Calculations on the O_{N} defect in magnesium imide (MgNH) (P6/m) (6j, frac. coords. 0.14 0.63 0) with DD-RSH-CAM yield a (+/-) transition level above the valence band of 4.23 eV and a (+/-) transition level below the conduction band of 1.03 eV.
With r2SCAN with HSE06 band edges, we obtain for V on Al's site in Al2GeSe (I-42d) a (+/0) donor level above the valence band of 0.19 eV, a (+/0) donor level below the conduction band of 1.62 eV, a (0/-) acceptor level above the valence band of 1.56 eV and a (0/-) acceptor level below the conduction band of 0.25 eV.